Computed values

Within DFT (r2SCAN), CsSbSe2 in P21/c, #14 is found to have a shear modulus of 6 GPa and a Young's modulus of 16 GPa.
Within DFT (r2SCAN), Co2Te3O12 in Cmm2, #35 is found to have a volume of 11 Å³ per atom.
Within the study of doping limits (r²SCAN+rVV10, against HSE06's band edges), CsSrSb in P4/nmm is found to have a p-type doping limit above the valence-band top of 0.62 eV, a n-type doping limit below the conduction-band bottom of -0.51 eV and a higher doping limit of 0.62 eV.
Tl2PdSnSe4 in I4/mcm was studied in DFT (r2SCAN), where its calculated band gap equals 0.4 eV.
Within DFT (r2SCAN), Y6Ni16Si7 in Fm-3m, #225 is found to have a shear modulus of 74 GPa and a Young's modulus of 191 GPa.
Within DFT (r2SCAN), the (001) face of VAg6Al2 in I4/mmm, #139 is found to have a work function of 4.2 eV.
Within vdW-DF-cx, BaZnSi3P4 in P21/m, #11 is found to have a calculated band gap of 0.7 eV.
Within DFT (r2SCAN), the (001) face of Ni2Ge in P21/m, #11 (remark: on (001), next to Ni) is found to have a barrier to splitting gaseous H2O in r2SCAN of 0.93 eV, a barrier to splitting adsorbed H2O in r2SCAN of 1.41 eV, a transition-state energy for splitting H2O in r2SCAN of 0.93 eV and an energy of H2O's fragments side by side in r2SCAN of 0.66 eV.
Within hybrid DFT (HSE06), MgZnGaSbN4 in Pc, #7 is found to have a calculated least direct gap of 2.52 eV.
Hf2AgN in Cmcm, #63 was studied in DFT (r2SCAN), where its volume equals 16 Å³ per atom.
NaTi12B6O6N6 in P-62m, #189 was studied in DFT (r2SCAN), where its density equals 4.37 g/cm³, its cohesive energy equals 6.55 eV/atom and its states at Fermi level equals 0.234 per eV per atom.
Ce2TeI2 in R-3m, #166 was studied in r²SCAN+rVV10 (remark: the magnetic order is undecided), where its net magnetic moment equals 0.5 μB per atom.